compound  space group  case  theory  remark  net magnetization [μB per atom]  observed
Cu6Rh2Mn  C2/m  -  HISS  -  0.57  -
Fe9PdPt2  P4/mmm  -1.5% uniaxial strain along [001], other dimensions held  TM  -  2.10  -
CuNi  Pm-3m  -  GGA-PBEsol  -  0.08  -
wurtzite manganese sulfide  -  at 2 GPa  HSE  not the ground state  2.50  -
iron distannide (FeSn2)  Fddd  -  r²SCAN  -  0.78  -
CuTiO3  P-1  -  r²SCAN  -  0.00  -
manganese carbodiimide (MnCN2)  P63/mmc  on the lattice of CoCN2  r2SCAN-L  -  0.80  -
Mn2K2STeSe  Cm  -  PBEsol0  -  1.43  -
Cu3Ag4Co  P3m1  +0.75% biaxial strain in the (10-10) plane  r²SCAN  -  0.24  -
Pd4CrTi  C2/m  -  AM05  not the ground state  0.41  -
OsMnCsO6  P-31m  -  MS-PBEl  -  0.19  -
Al4Mn4WCr3Mo4  P-43m  -  r²SCAN  doubtful  1.08  -
VHf3Se7Te  P3m1  -  TM  -  0.10  -
MnFe2  C2/m  +3% uniaxial strain along [010]  r²SCAN  -  0.00  -
Ga2NiMn  P4/mmm  on the lattice of MnPdGa2  GGA-PBEsol  -  0.58  -
FeMo3  Pm-3n  -  r²SCAN  -  0.63  -
Mn2YO6  P-31m  -  TASK  -  0.56  -
Pd9Ni2S  P4/mmm  -  GGA-PBEsol  doubtful  0.30  -
PbFe  P6/mmm  spins parallel  GGA-PBEsol  -  1.10  -
AlCo4Mn3  Cmcm  -  GGA-PBEsol  -  1.50  -
Am2O2BrCl  P4mm  +3% biaxial strain in the (100) plane  HSE  -  2.00  -
FeCoNi2  Pmm2  +0.75% shear strain between [001] and [100]  vdW-DF-C09  -  1.36  -
Cd3Mn9CN2  P-3m1  -  r²SCAN  -  2.12  -
CdMnS2  Cm  +1% biaxial strain in the (100) plane  SCAN  -  0.00  -
MnHgSSe  P3m1  -  DFT-LDA  not the ground state  1.23  -
CuV3O8  C2/m  +1% biaxial strain in the (010) plane  TASK  doubtful: the result may have an error that comes from the set-up or the analysis  0.13  -
L10 NiCo  -  started as P4/mmm  GGA-PBEsol  -  1.15  Co0.5Ni0.5 (alloy, fcc, Fm-3m): saturation moment per atom = 1.173 μB (298 K)
CrBaF6  R-3m  spins alternating (10-10) planes  SOGGA  -  0.00  -
MnCa2SbO6  C2/m  +2.4% shear strain between [001] and [010]  HSE  not the ground state  0.40  -
AlMn2Ti  P4/mmm  -  rSCAN  doubtful  0.79  -
AlNiPt2Co2  C2/m  +1.5% uniaxial strain along [001]  r²SCAN  doubtful: the cells may be in different spin or electronic states, so their differences needn't come from the stated change  0.73  -
CoPt4Ni2Cu  P4mm  -  GGA-PBEsol  -  0.56  -